{"formula": "LaSAt", "sg": "R-3m", "case": "As substituting for S, 1 in 8", "xc": "rVV10", "total spin magnetic moment of the cell [Bohr magnetons]": 1, "largest atomic spin magnetic moment [Bohr magnetons]": 0.410}
{"formula": "orthorhombic Nb₃V₅Pd", "sg": "Imm2", "xc": "BEEF-vdW", "average volume per atom [Å³/atom]": 15.3}
{"formula": "tetragonal SrSnS₂F", "sg": "P4/nmm", "case": "point defect Va_Sn⁰, vs. pure elements, 40 atoms/cell", "xc": "PBEsol", "remark": "doubtful", "E_f [eV]": 2.54}
{"formula": "GdPdIn", "sg": "P-62m", "case": "(10-10) surface, 6.6 Å film", "xc": "BEEF-vdW", "DOS within ~0.2 eV of E_F [states/eV per atom]": 1.825, "spin polarization ratio near the Fermi energy [%]": -43.99, "largest atomic spin magnetic moment [Bohr magnetons]": 6.792}
{"formula": "trigonal BaAlSnH", "sg": "P3m1", "case": "point defect Va_Sn⁰, 36-atom host supercell", "xc": "HSE06", "calculated widest gap in the density of states around E_F [eV]": 0.328, "calculated ε(lowest unoccupied) − ε(highest occupied) [eV]": 0.000}
{"formula": "hexagonal Hf₃Ir₂CuAl₃", "sg": "P-62m", "case": "(10-10) face, thickness t = 12.4 Å", "xc": "PBEsol", "work function φ [eV]": 4.21}
{"formula": "monoclinic CaPdAu", "sg": "C2/m", "case": "point defect Va_Pd⁰, 36-atom host supercell", "xc": "vdW-DF2", "DOS within ~0.4 eV of E_F [states/eV per atom]": 0.377}
{"formula": "orthorhombic Sn₂SiN₄", "sg": "Imma", "xc": "AM05", "orientationally averaged effective hole mass (harmonic average) [m₀]": 0.929, "Si₃N₄–Sn₃N₄ mixing energy (Fd-3m endmembers as reference) [meV atom⁻¹]": 123.0}
{"formula": "orthorhombic Mn₂ReCdGe₂", "sg": "Cccm", "xc": "r2SCAN", "mean Re–neighbor distance (10 nearest neighbors) [angstrom]": 2.691}
{"formula": "HfCoNiSi3", "sg": "R3m", "case": "Au substituting for Ni, 1 in 4", "xc": "AM05", "remark": "doubtful: it includes the strain energy of another functional's geometry", "ΔE_sub [eV]": 0.84}
{"formula": "monoclinic Ti₅VC₃N₃", "sg": "Pm", "case": "point defect O_N (next to 5 Ti and 1 V), 1 out of 6", "xc": "HSE06", "DOS within ~0.4 eV of E_F [states/eV per atom]": 0.274}
{"formula": "monoclinic Pt₄CuGa", "sg": "C2/m", "case": "(1 0 0) face, thickness t = 11.0 Å", "xc": "vdW-DF2", "remark": "doubtful: it includes the strain energy of another functional's geometry", "surface formation energy [J/m²]": 1.18}
{"formula": "Mg3Pd12Ag", "sg": "P4/mmm", "case": "neutral H interstitial, 32-atom cell, from the pure elements", "xc": "r²SCAN+D3(BJ)-ATM", "E_f [eV]": -0.31}
{"formula": "ZrPdAg", "sg": "P63/mmc", "case": "neutral Ag-on-Pd antisite, 36-atom cell, from the pure elements", "xc": "r2SCAN", "remark": "doubtful: the cell's symmetry or starting geometry may have kept it from a lower structure", "E_f [eV]": 1.43}
{"formula": "rhombohedral Zr₃NbN₄", "sg": "R-3m", "case": "(11-20) face, thickness t = 6.4 Å", "xc": "PBEsol", "work function φ [eV]": 3.02}
{"formula": "monoclinic La₂C₂N₄ClF", "sg": "Pm", "xc": "AM05", "average volume per atom [Å³/atom]": 15.1}